{"compound": "ordered Ta0.6Nb0.4W", "space_group": "P2/m", "system": "neutral point defect W_Ta (next to 1 Nb, 3 Ta and 4 W), 40-atom supercell", "method": "r²SCAN", "mean density of states in a window of roughly ±0.4 eV centred on EF [states/eV per atom]": 0.731}
{"compound": "PdZn3(100) surface", "space_group": "I4/mmm", "system": "5.7 Å thick", "method": "r²SCAN", "vacuum work function [eV]": 4.37}
{"compound": "Sr2CoTeO6", "space_group": "P2_1/c", "system": "point defect Fe_Co, 1 in every 4 substituted", "method": "PBEsol", "total spin moment per cell [μ_B]": 13.07, "maximum site-projected spin moment [μ_B]": 3.629}
{"compound": "ScAgSnS4", "space_group": "Imma", "system": "point defect Ge_Sn, 1 in every 4 substituted", "method": "HISS", "computed electronic gap between occupied and empty levels [eV]": 1.206}
{"compound": "NaNiO6I(11-20) surface", "space_group": "P312", "system": "9.9 Å thick", "method": "r2SCAN+rVV10", "maximum site-projected spin moment [μ_B]": 0.856}
{"compound": "HfTiTe4", "space_group": "Imma", "system": "In substituting for Hf, 1 in 4", "method": "HSE06", "mean density of states in a window of roughly ±0.4 eV centred on EF [states/eV per atom]": 0.209}
{"compound": "Hf3GaO", "space_group": "Cmcm", "method": "SevenNet-l3i5 (machine-learned potential)", "enthalpy of formation [eV/atom]": -1.27}
{"compound": "TiSn3S6Se2", "space_group": "P3m1", "system": "neutral point defect V_Se (site 1 of 2), 36-atom supercell", "method": "rVV10", "remark": "doubtful: the cells may differ in a second way, such as a distortion that only some of them made, so their differences needn't come from the stated change", "computed width of the largest electronic gap close to EF [eV]": 0.334, "computed electronic gap between occupied and empty levels [eV]": 0.334}
{"compound": "BaAgSi", "space_group": "P63/mmc", "system": "(11-20) surface, 6.6 Å film", "method": "r2SCAN+SOC", "vacuum work function [eV]": 2.94}
{"compound": "Mn4AuC2As(11-20) surface", "space_group": "P-6m2", "system": "7.4 Å thick", "method": "r²SCAN", "surface energy per unit area [J/m²]": 1.48}
{"compound": "Hf2AlGe4", "space_group": "P-4m2", "method": "r²SCAN", "lattice parameter along the a axis [Å]": 3.745, "c-axis length [Å]": 9.297}
{"compound": "FeNb2S6", "space_group": "C2/m", "method": "r²SCAN", "remark": "doubtful: it includes the strain energy of another functional's geometry", "enthalpy of formation [eV/atom]": -0.95}
{"compound": "CsCl-type LaAg(110) surface", "system": "8.0 Å thick", "method": "MACE-MPA-0 (machine-learned potential)", "surface energy per unit area [J/m²]": 0.72}
{"compound": "Ga5Al2As5Sb2", "space_group": "Cm", "system": "neutral point defect V_Sb (next to 3 Al and 1 Ga), 42-atom supercell", "method": "r2SCAN+D3(BJ)", "remark": "doubtful: the moment doesn't fit the electron count, so bands are partly filled on this k-mesh", "total spin moment per cell [μ_B]": 0.675, "maximum site-projected spin moment [μ_B]": 0.087}
{"compound": "FePb2", "space_group": "I4/mcm", "method": "mBEEF", "remark": "doubtful: it includes the strain energy of another functional's geometry", "enthalpy of formation [eV/atom]": 0.20}
{"compound": "Sr6AgCu", "space_group": "P-31c", "system": "Pt substituting for Ag, 1 in 4", "method": "r2SCAN+SOC", "remark": "doubtful: it includes the strain energy of another functional's geometry", "substitution energy [eV]": -1.73}
{"compound": "tetragonal cesium strontium chloride", "method": "HSE06", "computed bandgap [eV]": 6.48}
{"compound": "Sc2CuGe2", "space_group": "C2/m", "method": "MACE-MPA-0 (machine-learned potential)", "Hill-averaged shear modulus GH [GPa]": 54.21, "isotropic Young's modulus in the Voigt–Reuss–Hill (VRH) scheme [GPa]": 135.6, "VRH Poisson's ratio": 0.250, "longitudinal acoustic velocity (polycrystalline average) [km s⁻¹]": 5.410, "vt (polycrystal) [km s⁻¹]": 3.123, "elastic Debye temperature θD [K]": 395.0}
{"compound": "CaPdIn5", "space_group": "P4/mmm", "system": "Sn substituting for In (11-fold site), 1 in 20", "method": "vdW-DF3-opt2", "mean density of states in a window of roughly ±0.4 eV centred on EF [states/eV per atom]": 0.399}
{"compound": "YZrP2", "space_group": "R-3m", "method": "r²SCAN", "lattice parameter along the a axis [Å]": 3.851, "c-axis length [Å]": 19.09}
{"compound": "TiPdZn2", "space_group": "F-43m", "system": "neutral point defect V_Ti, 32-atom supercell", "method": "WC", "mean density of states in a window of roughly ±0.4 eV centred on EF [states/eV per atom]": 0.583}
{"compound": "LaScAl2O6", "space_group": "P4/mmm", "method": "PBEsol", "ΔE_mix vs. Pm-3m LaAlO3 and Pm-3m ScAlO3 [meV per atom]": 12.32}
{"compound": "Sr2PrSbO6", "space_group": "P2_1/c", "system": "neutral point defect V_Pr, 40-atom supercell", "method": "HISS", "remark": "doubtful", "computed width of the largest electronic gap close to EF [eV]": 3.777}
{"compound": "HfZrNb4Al8", "space_group": "P4/mmm", "method": "r²SCAN", "enthalpy of formation [eV/atom]": -0.44}